compound, symmetry, case, theory, remark, result
SrHf3N4, "P6_3/mmc, no. 194", "O_N defect (6-fold site), 1 in 24", r2SCAN+rVV10, -, density of states N(E) averaged over approximately EF ± 0.4 eV 0.214 states/eV per atom
ZrTaSi, "P-62m, no. 189", -, HISS, -, density of states N(E) averaged over approximately EF ± 0.4 eV 0.636 states/eV per atom
TaSn3S8, "P-3m1, no. 164", "neutral V_Sn defect (site 2 of 2), 36-atom cell", DFT-LDA, -, density of states N(E) averaged over approximately EF ± 0.4 eV 0.502 states/eV per atom
ordered PbSi1.5Ge2.5, "Imm2, no. 44", -, HSE06 hybrid DFT, -, density of states N(E) averaged over approximately EF ± 0.4 eV 0.065 states/eV per atom
Cd5HgO6, C2/m, "Zn substituting for Cd (site 2 of 3), 1 in 15", HSE06 hybrid DFT, "doubtful: the average over energy may be far from the value at the Fermi level itself, and can even change the other way", density of states N(E) averaged over approximately EF ± 0.4 eV 0.099 states/eV per atom
V2W, "Fd-3m, no. 227", "Fe_W defect, 25% Fe", DFT (PBEsol), -, density of states N(E) averaged over approximately EF ± 0.4 eV 0.858 states/eV per atom; spin polarization near the Fermi level 17.86 %; total magnetic moment per cell 2.626 μB; largest atomic spin magnetic moment 2.325 μB
V6AlGe, Pm-3, -, r2SCAN+rVV10, -, density of states N(E) averaged over approximately EF ± 0.4 eV 1.189 states/eV per atom; spin polarization near the Fermi level -16.26 %; largest atomic spin magnetic moment 0.305 μB
TiCo4Au, "F-43m, no. 216", "Ag_Au defect, 1 in 4", MS0, doubtful, density of states N(E) averaged over approximately EF ± 0.4 eV 0.722 states/eV per atom; spin polarization near the Fermi level -45.33 %; total magnetic moment per cell 20.96 μB; largest atomic spin magnetic moment 1.733 μB
Hf3ZrN, "Pm-3m, no. 221", -, WC, -, density of states N(E) averaged over approximately EF ± 0.4 eV 0.845 states/eV per atom
La5Ti2O12, "C2/m, no. 12", "neutral V_La defect (site 2 of 3), 38-atom cell", HSE06 hybrid DFT, -, density of states N(E) averaged over approximately EF ± 0.4 eV 0.616 states/eV per atom
Ti3Cu3O, Fd-3m, -, SG4, -, density of states N(E) averaged over approximately EF ± 0.4 eV 0.907 states/eV per atom
Y4C5, Pbam, "Si substituting for C (site 3 of 3), 1 in 20", SOGGA, -, density of states N(E) averaged over approximately EF ± 0.4 eV 0.330 states/eV per atom
Ti3Fe8Al, P3m1, -, r2SCAN meta-GGA, doubtful, density of states N(E) averaged over approximately EF ± 0.4 eV 0.570 states/eV per atom; spin polarization near the Fermi level -8.60 %; largest atomic spin magnetic moment 2.512 μB
Ti6N, "C2/m, no. 12", -, DFT (PBEsol), -, density of states N(E) averaged over approximately EF ± 0.4 eV 0.964 states/eV per atom
Ag4Al3, "R3m, no. 160", -, HSE06 hybrid DFT, doubtful, density of states N(E) averaged over approximately EF ± 0.4 eV 0.215 states/eV per atom
NbRu4CuAl4, "Amm2, no. 38", -, HSE06 hybrid DFT, -, density of states N(E) averaged over approximately EF ± 0.4 eV 0.213 states/eV per atom
In3Al2N4As, "Cm, no. 8", "Pb_Al defect (next to 1 N), 1 in 6", DFT (PBEsol), -, density of states N(E) averaged over approximately EF ± 0.4 eV 0.147 states/eV per atom
Ge5Se6, "C2/m, no. 12", -, r2SCAN meta-GGA, -, density of states N(E) averaged over approximately EF ± 0.4 eV 0.378 states/eV per atom
Hf8Zr2C7N, "P1, no. 1", close pair, r2SCAN meta-GGA, -, density of states N(E) averaged over approximately EF ± 0.4 eV 0.286 states/eV per atom
NbVGe2Sb2, P4mm, -, rev-vdW-DF2, -, density of states N(E) averaged over approximately EF ± 0.4 eV 0.334 states/eV per atom
Ti4Ni3, R-3, -, MGGAC, -, density of states N(E) averaged over approximately EF ± 0.4 eV 1.204 states/eV per atom
Ru2NiCuAl2, P4mm, "neutral Ni-on-Al antisite (8-fold site), 24-atom cell", r2SCAN+rVV10, -, density of states N(E) averaged over approximately EF ± 0.4 eV 0.837 states/eV per atom
Ca2Zn3InGa4, "P-4m2, no. 115", "neutral H_i defect, 30-atom cell", MGGAC, -, density of states N(E) averaged over approximately EF ± 0.4 eV 0.266 states/eV per atom
Nb3AuN, "R-3m, no. 166", "In_Au defect, 1 in 7", TM, -, density of states N(E) averaged over approximately EF ± 0.4 eV 0.767 states/eV per atom